Compound, Symmetry, System, Theory, Remark, Result
As2LaRu, R-3m, -, DFT (PBEsol), -, min. optical phonon freq. at Γ (imag. as negative) 117.9 cm-1
Cu2MgSiS4, Pc, -, HSE06 hybrid DFT, -, min. optical phonon freq. at Γ (imag. as negative) 65.54 cm-1
BaNiPF, P4/nmm, -, MACE-MPA-0 (machine-learned potential), doubtful: it relaxed to a cell whose proportions differ from the given one's by over 8%, min. optical phonon freq. at Γ (imag. as negative) 62.71 cm-1
Na2O6SeSi, R3, -, r²SCAN+D4, -, min. optical phonon freq. at Γ (imag. as negative) 209.5 cm-1; mean clamped-ion dielectric constant 3.049; orientationally averaged refractive index in the long-wavelength limit 1.746; extraordinary minus ordinary refractive index -0.202
CsKPdGe2, P-6m2, -1% biaxial strain in the (10-10) plane, SOGGA, -, min. optical phonon freq. at Γ (imag. as negative) -28.74 cm-1
BeZn3S4, P-43m, -, DFT (PBEsol), -, min. optical phonon freq. at Γ (imag. as negative) 97.02 cm-1; mean clamped-ion dielectric constant 5.888; directionally averaged lattice thermal conductivity κ_L at 300 K 18.78 W m⁻¹ K⁻¹; isotropic average of the lattice thermal conductivity tensor at 300 K in the absence of isotopic disorder 20.26 W m⁻¹ K⁻¹; orientationally averaged refractive index in the long-wavelength limit 2.426; extraordinary minus ordinary refractive index 0.000
Ag3TiF7, Cm, -, DFT (PBEsol), -, min. optical phonon freq. at Γ (imag. as negative) 31.94 cm-1; mean clamped-ion dielectric constant 3.809; orientationally averaged refractive index in the long-wavelength limit 1.952
HgLi2Te2, I4/mmm, -, PBEsol+D3(BJ), -, min. optical phonon freq. at Γ (imag. as negative) -44.74 cm-1